Calculated properties

* ZrTe3 (P4/mmm): r2SCAN meta-GGA (remark: doubtful) average DOS within approximately ±0.2 eV of the Fermi level 0.955 states/eV per atom, mean carrier speed at the Fermi energy 4.367 10⁵ m/s
* Sr4CdS5 (I4/mmm): PET-OMat-S (machine-learned potential) GH 30.19 GPa, modulus of elasticity (Hill average) 75.28 GPa, c11 87.78 GPa, c12 35.87 GPa, c13 23.79 GPa, c33 103.6 GPa
* Sr2IrPtGa4 (Amm2), biaxially strained by +1.5% in the (001) plane: r2SCAN meta-GGA average DOS within approximately ±0.2 eV of the Fermi level 0.400 states/eV per atom, E(ε) − E(0) 4.471 meV/atom, average in-plane stress (σxx + σyy)/2 (tensile > 0) 2.408 GPa
* Mg2Sn3ZnO6 (Pm): r2SCAN-L absorption edge at α = 10 μm⁻¹ 2.049 eV, reflectance at 589 nm 27.24 %, optical constant n at 589 nm 3.050, extinction coefficient k at 589 nm 0.604, optical constant n at 193 nm 1.587, extinction coefficient k at 193 nm 1.310
* PbSn4Se5 (C2/m), -1.2% biaxial strain in the (001) plane: r2SCAN meta-GGA E(ε) − E(0) 2.709 meV/atom, average in-plane stress (σxx + σyy)/2 (tensile > 0) -1.283 GPa
* Pb5Ge2Sn3 (Imm2): PET-MAD-S 1.6 (machine-learned potential) ΔHf 0.16 eV/atom
* α-O (C2/m), [010] axis strained by +2%, remaining dimensions unchanged: PBEsol+SOC (remark: doubtful: a reported test of magnetic order or of stability may not show what is said of it) total magnetic moment per atom 1.00 μ_B/atom
* Y2CoPt3Si4 (P-4m2): LDA+SOC average DOS within approximately ±0.2 eV of the Fermi level 0.534 states/eV per atom, largest atomic spin magnetic moment 0.592 Bohr magnetons, maximum absolute site-resolved orbital moment m_orb 0.020 Bohr magnetons
* Ba2YNbO6 (Fm-3m), biaxially strained by +2.4% in the (001) plane: DFT (PBEsol) (remark: doubtful) directional harmonic mean hole mass ⟨1/mh*⟩⁻¹ 1.442 m_0
* Ti2FePd9 (P4/mmm): optB88-vdW total magnetic moment per atom 0.36 μ_B/atom
* Ba4AgAu2Bi (R-3m), in the Ca4AgAu2Bi lattice: r2SCAN meta-GGA average DOS within approximately ±0.2 eV of the Fermi level 0.449 states/eV per atom
* Pb5SnSTeSe4 (Cm): MACE-MPA-0 (machine-learned potential) V/N 30.4 Å³/atom